Simulation summary

Q: What does DFT-HSE06 give for Se replacing one W atom in an isolated Janus WSSe monolayer of 2H type (remark: may be a broken-symmetry spin state; such sites, shapes and spins missed their lab check)?
A: The total magnetic moment (spin only) in charge state 0 is 0.0 μB.

Task: estimate the DFT-HSE06 result for V_O with added N near the a-HfO2/a-In3GaZn2O8 interface (0.5 angstroms inside the In3GaZn2O8 (amorphous) from interface 2) (remark: one site in one model).
Answer: total spin magnetization in charge state +3 2 μB, shortest bond distance from the N atom, to a neighbouring O, charge state +3 1.242 Å, partial charge of the nitrogen atom from intrinsic atomic orbitals, charge state +3 -0.24 e and largest local magnetic moment by Hirshfeld analysis, on N, charge state +3 0.99 μB